Cs₂CuHgBr₆ (I4/mmm) was studied in hybrid DFT (HSE06), where its calculated Eg equals 1.59 eV.
Within hybrid DFT (HSE06), MnAl₂I₆Cl₂ (C2/m) is found to have a calculated Eg of 3.90 eV.